1. theta-aluminum(III) oxide, H–Ga complex (H_i–Ga_Al), charge 0, spin 1/2, on the Al site with 4 O at a mean 1.77 Å, about C1 symmetry, nucleus: Ga with 4 O at 1.83 to 1.89 Å and 1 H at 1.97 Å, part of the defect, 1.97 Å from the atom with the most spin: DD-PBE0 on HSE06 geometries (remark: this charge is never the stable one; the isotropic part lacks core polarization) ⁶⁹Ga isotropic hyperfine coupling 12.2 MHz, Ga-69 dipolar hyperfine constant A_dip (A∥ = A_iso + 2A_dip) 20.5 MHz
2. wurtzite GaN (P63mc), Ca on Ga's site, charge +1, spin 1, about Cs symmetry, nucleus: Ga with 4 N at 1.91 to 1.98 Å, 1.98 Å from the atom with the most spin, mean of 2 alike: PBEsol on HSE06 geometries (remark: the isotropic part lacks core polarization) ⁶⁹Ga isotropic hyperfine coupling -28.4 MHz, Ga-69 dipolar hyperfine constant A_dip (A∥ = A_iso + 2A_dip) 0.78 MHz
3. monoclinic gallium sesquioxide, Re incorporated on the Ga sublattice (ReGa), charge +2, spin 1, on the Ga site with 6 O at a mean 2.00 Å, about C1 symmetry, nucleus: Ga with 4 O at 1.81 to 1.90 Å, 3.42 Å from the atom with the most spin: DD-PBE0 on HSE06 geometries (remark: the isotropic part lacks core polarization) ⁶⁹Ga isotropic hyperfine coupling 16.1 MHz, Ga-69 dipolar hyperfine constant A_dip (A∥ = A_iso + 2A_dip) 1.64 MHz
4. zinc-blende GaP (F-43m), Si on Ga's site next to interstitial H, charge +1, spin 1/2, about C3v symmetry, nucleus: Ga with 4 P at 2.34 to 2.35 Å, 2.34 Å from the atom with the most spin, mean of 3 alike: PBEsol on HSE06 geometries (remark: this charge is never the stable one; the isotropic part lacks core polarization) ⁶⁹Ga isotropic hyperfine coupling -20.4 MHz, Ga-69 dipolar hyperfine constant A_dip (A∥ = A_iso + 2A_dip) -0.72 MHz
5. zincblende gallium monoarsenide, Ta incorporated on the Ga sublattice (TaGa), charge 0, spin 1, about Td symmetry, nucleus: Ga with 4 As at 2.45 to 2.46 Å, 4.04 Å from the atom with the most spin, mean of 12 alike: HSE06 (remark: the isotropic part lacks core polarization) ⁶⁹Ga isotropic hyperfine coupling 76.4 MHz, Ga-69 dipolar hyperfine constant A_dip (A∥ = A_iso + 2A_dip) 2.31 MHz
6. HfZrO4 (Pc), Ga on Hf's site next to Ta on Hf's site, polar orthorhombic phase, Hf and Zr in alternate (001) planes, charge -1, spin 1/2, about C1 symmetry, nucleus: Ga with 6 O at 1.94 to 2.24 Å, part of the defect, 3.69 Å from the atom with the most spin: DD-PBE0 on HSE06 geometries (remark: the isotropic part lacks core polarization) ⁶⁹Ga isotropic hyperfine coupling 4.81 MHz, Ga-69 dipolar hyperfine constant A_dip (A∥ = A_iso + 2A_dip) 0.36 MHz
7. wurtzite aluminium nitride (No. 186), N–Ga complex (N_i–Ga_Al), charge +1, spin 1, about Cs symmetry, nucleus: Ga with 4 N at 1.89 to 1.96 Å, part of the defect, 1.96 Å from the atom with the most spin: r2SCAN on HSE06 geometries (remark: the isotropic part lacks core polarization; in a test radical the isotropic part was over 25% off the all-electron value) ⁶⁹Ga isotropic hyperfine coupling 53.2 MHz, Ga-69 dipolar hyperfine constant A_dip (A∥ = A_iso + 2A_dip) 11.1 MHz
8. indium gallium zinc oxide (No. 10), vacancy–W complex (VGa–WIn), Ga and Zn ordered in rows, charge -1, spin 1/2, on the In site with 6 O at a mean 2.19 Å, about C1 symmetry, nucleus: Ga with 5 O at 1.85 to 2.15 Å, 3.67 Å from the atom with the most spin: DD-PBE0 on HSE06 geometries (remark: sensitive to the k-mesh; the isotropic part lacks core polarization) ⁶⁹Ga isotropic hyperfine coupling 26.9 MHz, Ga-69 dipolar hyperfine constant A_dip (A∥ = A_iso + 2A_dip) 1.20 MHz
9. rutile (titanium(IV) oxide), H–Ga complex (H_i–Ga_Ti), charge -1, spin 1/2, about C1 symmetry, nucleus: Ga with 6 O at 1.94 to 2.03 Å, part of the defect, 3.5 Å from the atom with the most spin: PBEsol on HSE06 geometries (remark: the isotropic part lacks core polarization) ⁶⁹Ga isotropic hyperfine coupling 1.17 MHz, Ga-69 dipolar hyperfine constant A_dip (A∥ = A_iso + 2A_dip) 0.17 MHz
10. 4H-carborundum, O–Ga complex (O_i–Ga_Si), 4H polytype, charge 0, spin 1/2, on the quasi-cubic site of Si, about Cs symmetry, nucleus: Ga with 3 C at 1.94 to 1.96 Å and 1 O at 2.01 Å, part of the defect, 2.45 Å from the atom with the most spin: PBEsol on HSE06 geometries (remark: rough, as it's sensitive to the k-mesh; the isotropic part lacks core polarization) ⁶⁹Ga isotropic hyperfine coupling -9.01 MHz, Ga-69 dipolar hyperfine constant A_dip (A∥ = A_iso + 2A_dip) 4.64 MHz